compound & space group & functional & lowest Γ-point phonon frequency excluding acoustic modes (imaginary reported as negative) [cm-1] \\
\hline
In4AlN5 & I-4m2 & PET-MAD-S 1.6 (machine-learned potential) & 84.67 \\
InHHfF₆ & P1 & HSE06 & 31.59 \\